Simulation summary

PBEsol gives Re diffusing along the Σ11 (113)[1-10] STGB of fcc Ir (remark: the same calculation in r2SCAN missed its lab check) a diffusion barrier of the Re_IrV_Ir pair along [1-10] of 1.63 eV and a diffusion barrier of the Re_IrV_Ir pair along [33-2] of 3.22 eV.